With PBEsol ΔSCF on r²SCAN+rVV10 geometries, we obtain for an As atom (bonded to 4 Ta of the surface) of reacted AsH3 (split into As (on Ta) and 3 × H (on Ta)) on clean (110) surface of tantalum (coverage 0.81 per nm²) (remark: not checked against measurements; other products may be lower) a core-level As 3d5/2 binding-energy shift (relative to As bonded to 3 H in gaseous AsH3, after adding the adsorbate-free surface's work function) of -4.13 eV.